## PbZnSc₂ (space group P4/mmm)
r2SCAN results
mean density of states in a window of roughly ±0.2 eV centred on EF: 0.576 states/eV per atom
average band velocity magnitude at EF: 3.391 10⁵ m/s

## VAgOSe (space group Pmm2)
r2SCAN results
mean density of states in a window of roughly ±0.2 eV centred on EF: 0.357 states/eV per atom
average band velocity magnitude at EF: 2.941 10⁵ m/s
spin polarization around the Fermi energy: 88.32 %
max. atomic spin moment ms: 1.914 μ_B